DFT results

formula, symmetry, case, method, "r_min(Ti–Ga), charge state q = +2 [Å]", "r_min(Ti–Ga), charge state q = +1 [Å]"
ordered Ga0.5Al0.5Sb, "P-4m2, No. 115", "titanium interstitial (Ti_i), alloy with ordered site occupancies", HSE06, 2.78, 2.72